The Nᵢ-N_Si complex in Si (charge 0, C2 symmetry, local vibrational mode: the highest of 4, shared by the defect's N and N) was studied in RPBE at r²SCAN's lattice, where its harmonic wavenumber (64-site cell, one k-point) equals 772 cm-1.
Within B3LYP-D4/C-PCM with 12 explicit outer waters, the triply charged cation [Al(C₆H₁₆NO₃)(OH)(H₂O)₄]³⁺ in water (octahedral, singlet, ligand bound by 1 alcohol OH, protonated at alcohol O ×2, amine N and coordinated alcohol O; ligand, in any protonation state: triethanolamine) is found to have a mean bond length from Al to the ligand's alcohol OH of 1.979 Å, a mean bond length from Al to hydroxide of 1.826 Å, a mean bond length from Al to water of 1.914 Å, a number of hydrogen bonds donated to the outer waters of 9 and a number of hydrogen bonds accepted from the outer waters of 2.
the gas-phase reaction TeH(NiPr2) → TeH(NHiPr) + propene was studied in ωB97M(2)//PBE0-D3(BJ) (remark: not checked against measurements), where its reaction enthalpy at 298 K equals 68.4 kJ/mol.
gaseous AlH3(PMe3) (name: trihydrido(trimethylphosphine)aluminium) was studied in r²SCAN-D4//ωB97X-D3(BJ) (remark: not checked against measurements; the ion is at best metastable), where its anion vertical detachment energy (the anion is in loosely held pieces) equals 1.42 eV.
The As_O defect in m-HfO₂ (charge 0, spin 1/2, on the O site with 3 Hf at a mean 2.08 Å, about C1 symmetry, nucleus: Hf with 6 O at 2.02 to 2.24 Å and 1 As at 2.79 Å, 2.79 Å from the atom with the most spin) was studied in r²SCAN on HSE06 geometries (remark: this charge is never the stable one), where its net spin on the atom (in its Voronoi cell) equals 0.039 electrons.
Within PBEsol ΔSCF on r²SCAN+rVV10 geometries, a C atom (in CF2; bonded to 2 F, and to 2 Si of the surface) of reacted CF3 (split into CF2 (on Si) and F (on Si)) on bare NiSi(010), in the setting Pnma, whose b is the shortest axis (coverage 0.89 per nm²) (remark: not checked against measurements; the thin slab distorts; the surface is metastable, as it has a lower form; other products may be lower) is found to have a core-level C 1s binding-energy shift (relative to C bonded to 4 H in gaseous CH4, after adding the adsorbate-free surface's work function) of 0.90 eV.
Fᵢ diffusion in NbAl₃ [I4/mmm] was studied in RPBE on rescaled r²SCAN geometries (remark: not checked against measurements; a lower path may have been missed; the barrier differs much at the rougher settings that chose the path), where its migration barrier for diffusion within the (001) plane (without zero-point energy) equals 0.32 eV and its migration barrier for diffusion within the (001) plane (with zero-point energy from r2SCAN) equals 0.30 eV.
Zn solute substituting for Cu at the edge dislocation with Burgers vector 1/2⟨110⟩ in Cu [Fm3̄m] (1/2⟨110⟩(111) slip system, dislocation line along ⟨112⟩, one defect every 8.7 Å along the dislocation) was studied in r²SCAN on PBEsol geometries (remark: this method missed its lab check), where its binding energy to the dislocation (positive if they attract) equals 0.09 eV.
A neutral Nb vacancy in NbN [P-6m2] was studied in optB86b-vdW on r²SCAN geometries (remark: not checked against measurements), where its formation energy (against bulk Nb) equals 3.71 eV.
Within optB86b-vdW on r²SCAN geometries, Cu dissolved in TiB₂ [P6/mmm] (chemical potentials bounded by the elemental phases or spontaneous vacancy formation, competing compounds not considered) (remark: not checked against measurements; may not be converged with the cell's size; this route is in doubt) is found to have an equilibrium activation energy of diffusion as an interstitial, from its most stable site (Ti-rich) of 6.92 eV and an equilibrium activation energy of diffusion as an interstitial, from its most stable site (B-rich) of 7.10 eV.
H_i in a-In-Ga-Zn-O (In:Ga:Zn = 3:2:1) (realization no. 5 of the 174-atom cell) was studied in DD-PBE0 (remark: a learned potential made the glass; not checked against measurements), where its transition level below conduction band (+1/-1, between each charge's most stable site, counting only the hydride at -1) equals -0.58 eV and its transition level below conduction band (+1/-1, between each charge's most stable site) equals -0.15 eV.
Within HSE06 on r²SCAN geometries, an O atom (bonded to 2 In and 1 Zn; 2.73 Å from the defect) at an O vacancy holding one H (charge -1; as H on metal; the missing O was bonded to 2 In and 1 Ga; nearest metals Ga at 1.5 Å, In at 1.8 Å, In at 2.3 Å, Zn at 3.1 Å and Zn at 3.2 Å) in amorphous InGaZnO₄ cooled from the melt at 3 K/ps (remark: such values missed their lab check; a learned potential made the glass; it may ionize in a larger cell; metals trap two of the electrons, and in HSE06 such forms are almost never as stable as charge +1) is found to have a quadrupole coupling C_Q of ¹⁷O of 5.41 MHz.